First-principles data

Calculations on CuGaSn2O6 (R3) with PBEsol yield a density of states within about 0.2 eV of the Fermi level of 0.730 states/eV per atom, a shear modulus (Hill average) of 58.49 GPa, a Young's modulus (Hill average) of 156.1 GPa, an elastic constant C11 of 294.5 GPa, an elastic constant C12 of 149.3 GPa and an elastic constant C13 of 92.39 GPa.
With PBEsol+DMFT, we obtain for BaCu3O4 (Cmmm) (+1% biaxial strain in the (010) plane) a largest lasting moment of a d shell in the paramagnet of 0.457 μB, a largest instantaneous moment of a d shell of 0.911 μB and a mass enhancement of the quasiparticles of 3.133.
With LDA, we obtain for OsInOCl4 (C2/m) a lowest optical phonon at the zone centre (negative if imaginary) of 53.84 cm⁻¹.
Calculations on LuLaO2 (R-3m) with vdW-DF-C09 yield a density of states within about 0.2 eV of the Fermi level of 0.211 states/eV per atom.
Calculations on Ba2Rh2Si (R-3m) with HSE06 yield a formation energy of -0.66 eV/atom.
Calculations on NbIrCo2 (P4/mmm) (-1.6% biaxial strain in the (110) plane) with PBEsol yield a phonon-limited resistivity at 300 K of 11.9 μΩ cm.
Calculations on ordered Ge0.125Si0.875 (P-4m2) (+4.5% biaxial strain in the (001) plane) with PBEsol (remark: without LO-TO splitting) yield a highest zone-center phonon frequency of 462 cm-1.
Calculations on Ti2Rh (I4/mmm) (-3% uniaxial strain along [001]) with r2SCAN yield a density of states within about 0.2 eV of the Fermi level of 0.464 states/eV per atom, a mean Fermi velocity of 4.072 10⁵ m/s, an energy relative to the unstrained cell of 8.616 meV/atom and a uniaxial stress, positive in tension of -6.093 GPa.
Calculations on SrCaCo4Ge4 (Cmmm) with r2SCAN yield a lowest optical phonon at the zone centre (negative if imaginary) of 109.4 cm⁻¹.
Calculations on BaMg2Cu (R3m) with PBEsol yield a formation energy of 0.02 eV/atom.
Calculations on Mg2GaSi (Amm2) with SevenNet-l3i5 (machine-learned potential) yield a lowest optical phonon at the zone centre (negative if imaginary) of 94.71 cm⁻¹.
With PBEsol, we obtain for BaB2PbO6 (R-3) (+1% biaxial strain in the (10-10) plane) a lowest optical phonon at the zone centre (negative if imaginary) of 73.96 cm⁻¹, a mean electronic relative permittivity of 3.970 and a long-wavelength refractive index (mean over directions) of 1.992.
Calculations on delafossite CuInO2 (R-3m) (+3.6% shear strain between [0001] and [1-100]) with r2SCAN yield a computed smallest direct gap of 1.181 eV.
Calculations on MnCuZn6 (P4/mmm) (+2% biaxial strain in the (001) plane, other dimensions held) with r2SCAN yield a mean distance to the nearest neighbour of 2.637 Å, a shortest distance from Zn to its first shell of neighbours of 2.619 Å and a longest distance from Zn to its first shell of neighbours of 2.857 Å.
With PBEsol, we obtain for Zr3Ir2PdAl3 (P-62m) a bulk modulus of 167 GPa.
With Hartree-Fock, we obtain for spinel Ge3N4 (-1% uniaxial strain along [001]) an energy relative to the unstrained cell of 1.151 meV/atom and a uniaxial stress, positive in tension of -3.832 GPa.
With PBEsol, we obtain for Cd2Gd2NiPtGe4 (C222) a formation energy of -0.54 eV/atom.
Calculations on CaCd2Zn2Te5 (R3m) (-0.75% uniaxial strain along [0001]) with HSE06 yield a computed smallest direct gap of 1.585 eV, an energy relative to the unstrained cell of 0.350 meV/atom and a uniaxial stress, positive in tension of -0.436 GPa.
With HSE06, we obtain for MoNi2Al (P4/mmm) a density of states within about 0.2 eV of the Fermi level of 0.598 states/eV per atom, a mean Fermi velocity of 4.519 10⁵ m/s, a shear modulus (Hill average) of 99.32 GPa, a Young's modulus (Hill average) of 258.5 GPa, an elastic constant C11 of 348.2 GPa and an elastic constant C12 of 140.2 GPa.
Calculations on La2CoRhSi6 (Amm2) with LDA yield a density of states within about 0.4 eV of the Fermi level of 0.362 states/eV per atom.
Calculations on Lu2Ag2Se3S (Cm) (at 2 GPa) with r2SCAN0 yield a computed band gap of 3.56 eV.
With r2SCAN, we obtain for Ti3Zn2Ga (P4/mmm) a density of states within about 0.2 eV of the Fermi level of 0.910 states/eV per atom, a Drude plasma energy (mean over directions) of 4.226 eV, a Drude plasma energy (in the basal plane) of 4.574 eV, a Drude plasma energy (along c) of 3.427 eV, a resistivity times mean free path, ρλ (mean over directions) of 9.977 10⁻¹⁶ Ω m² and a resistivity times mean free path, ρλ (in the basal plane) of 8.106 10⁻¹⁶ Ω m².
Calculations on Rb2GaScO4 (P2/m) (on the lattice of K2GaScO4) with r2SCAN yield a static dielectric constant of 13.2.
With HSE06, we obtain for Cd4BeSeTe4 (R3m) a density of 5.546 g/cm³, a mean distance to the nearest neighbour of 2.665 Å, a lattice constant a of 4.443 Å, a lattice constant c of 55.06 Å and a mean distance from the Be site to its 4 nearest neighbours of 2.595 Å.